formula, method, remark, E(TS) on oxide with the co-reactant [eV]
HF in the presence of trifluoroacetic acid (TFA) at 215 °C and 20000 Pa, B3LYP-D3(BJ), "the pressure is the additive's, beside 1,000 Pa of HF", 0.26